First-principles data

Task: estimate the PBEsol result for Au2ZnCl4 in #121.
Answer: lowest ω_opt(Γ) (< 0 if imaginary) -45.28 cm⁻¹